KNaPH (11-20) (P3m1) (7.4 Å film) was studied in r2SCAN meta-GGA, where its specific surface energy equals 0.39 J m⁻².

Within HSE12s, Ti2Co2Pd (101) (P4/mbm) (9.3 Å film) (remark: doubtful: it includes the strain energy of another functional's geometry) is found to have a specific surface energy of 2.54 J m⁻².

Within SevenNet-0 (machine-learned potential), HfPt2O6 (10-10) (P-31m) (13.5 Å film) is found to have a specific surface energy of 1.34 J m⁻².

The (11-20) surface of AgAuPdSn (P3m1) (7.7 Å film) was studied in r2SCAN meta-GGA, where its specific surface energy equals 0.68 J m⁻².

In experiments on InAs (F-43m), the surface energy is 0.43 J/m² (single crystal, (110) face, indentation). Within MACE-MPA-0 (machine-learned potential), indium monoarsenide (001) (P4_2/mnm) (8.6 Å film) is found to have a specific surface energy of 0.46 J m⁻².

ScZrGe (001) (P4/nmm) (15.0 Å film) was studied in DFT-LDA (remark: doubtful: it includes the strain energy of another functional's geometry), where its specific surface energy equals 1.10 J m⁻².

NaBaHgBi (110) (F-43m) (11.3 Å film) was studied in GGA-PBEsol, where its specific surface energy equals 0.41 J m⁻².

InBiTe2 (11-20) (R3m) (13.1 Å film) was studied in DFT-LDA (remark: doubtful: it includes the strain energy of another functional's geometry), where its specific surface energy equals 0.39 J m⁻².

The (110) surface of ZrW2MoN2 (P4mm) (6.4 Å film) was studied in HSE12+SOC (remark: doubtful: it includes the strain energy of another functional's geometry), where its specific surface energy equals 2.18 J m⁻².

NiAgBi2 (11-20) (P-3m1) (12.9 Å film) was studied in vdW-DF-cx (remark: doubtful: it includes the strain energy of another functional's geometry), where its specific surface energy equals 0.89 J m⁻².

Hg3STe2 (100) (Cmc2_1) (6.7 Å film) was studied in r²SCAN+SOC (remark: doubtful: it includes the strain energy of another functional's geometry), where its specific surface energy equals 0.15 J m⁻².

Sn6SSe5 (010) (C2/m) (12.6 Å film) was studied in PET-OMat-S (machine-learned potential), where its specific surface energy equals 0.17 J m⁻².

Ti2RhC (11-20) (R-3m) (5.9 Å film) was studied in GGA-PBEsol, where its specific surface energy equals 2.58 J m⁻².

Within r2SCAN meta-GGA, UReB4 (010) (Cmmm) (13.9 Å film) is found to have a specific surface energy of 2.79 J m⁻².

Within TM, MgAgCuIn (110) (F-43m) (4.6 Å film) (remark: doubtful: it includes the strain energy of another functional's geometry) is found to have a specific surface energy of 1.04 J m⁻².

VPdS2 (11-20) (P-6m2) (4.6 Å film) was studied in HSEsol (remark: doubtful: it includes the strain energy of another functional's geometry), where its specific surface energy equals 1.24 J m⁻².

Within r2SCAN meta-GGA, Mg2Y2Cu (100) (Ibam) (9.5 Å film) is found to have a specific surface energy of 1.15 J m⁻².

MoIr (110) (P4/mmm) (9.7 Å film) was studied in r²SCAN+SOC, where its specific surface energy equals 3.38 J m⁻².

Within r2SCAN meta-GGA, the (11-20) surface of MgScS2 (R-3m) (3.6 Å film) is found to have a specific surface energy of 0.94 J m⁻².

InSnI3 (110) (C2/m) (8.6 Å film) was studied in HSE06 hybrid DFT, where its specific surface energy equals 0.07 J m⁻².

The (010) surface of Ba8ZnGa2 (C2/m) (8.6 Å film) was studied in HSE06 hybrid DFT (remark: doubtful: it includes the strain energy of another functional's geometry), where its specific surface energy equals 0.38 J m⁻².

Rh2Si (100) (Pnma) (10.7 Å film) was studied in DFT-LDA (remark: doubtful: it includes the strain energy of another functional's geometry), where its specific surface energy equals 2.73 J m⁻².

Within r2SCAN meta-GGA, CsBr2 (110) (I4/mmm) (13.8 Å film) is found to have a specific surface energy of 0.09 J m⁻².

Within r2SCAN meta-GGA, the (10-10) surface of Y3PdZn3Si2 (P-62m) (5.9 Å film) is found to have a specific surface energy of 1.52 J m⁻².